First-principles data

Cs2K2Zn4Sb3P (Cm), +2.4% uniaxial strain along [001] / HSE06 / first-shell Cs bond distance (max.) 4.598 Å / average Poisson strain -0.418 %
Ag$_3$AsS$_4$ (Pmn2$_1$, No. 31), at p = 1 GPa / PBEsol / hole effective mass (harmonic mean over directions) 0.226 m_0
Pb$_5$Se$_2$I$_6$ (C2/m, No. 12) / LDA (remark: doubtful: it includes the strain energy of another functional's geometry) / heat of formation -0.86 eV per atom
Fe$_2$La$_2$CSi$_2$ (C2/m, No. 12) / PBEsol / mean atomic volume 17.1 Å3/atom
Ti$_4$CoHg intermetallic (P4/mmm, No. 123) / MACE-MPA-0 (machine-learned potential) / B$_0$ 128 GPa
TiGeO$_4$ (I$\bar{4}$m2, No. 119) / mBJ / calculated E$_g$ (direct) 3.713 eV
calcium hafnium bismuth oxide Ca2HfBiO6 (R3, no. 146), [1-100] axis strained uniaxially by +3% / WC / density of states N(E) averaged over approximately E$_F$ ± 0.2 eV 0.376 states/eV per atom
Zr$_2$HfCu$_3$ intermetallic (P4/mmm, No. 123) / PET-OMat-S (machine-learned potential) (remark: without LO-TO splitting) / top zone-centre optical mode 162 cm⁻¹
CuCN (R3m, No. 160) / MACE-MPA-0+D3(BJ) (machine-learned potential) / elastic stiffness c11 13.72 GPa / elastic stiffness c12 9.33 GPa / elastic stiffness c13 5.46 GPa / elastic stiffness c33 536.4 GPa / elastic stiffness c44 -4.60 GPa
Mg$_3$BeS$_2$Se$_2$ (R3m, No. 160), biaxial ε$_∥$ = -2.25%, (10$\bar{1}$0) plane / PET-OMAD-S (machine-learned potential) / energy difference ΔE with respect to the unstrained lattice 5.856 meV/atom / avg. in-plane stress (+ = tension) -1.845 GPa
alpha-CF$_4$, biaxial ε$_∥$ = +1.5%, (001) plane / r2SCAN+D3(BJ) / energy difference ΔE with respect to the unstrained lattice 0.246 meV/atom / avg. in-plane stress (+ = tension) 0.212 GPa
Pd2AgSn (P4/mmm) / PBEsol (remark: without LO-TO splitting) / top zone-centre optical mode 195 cm⁻¹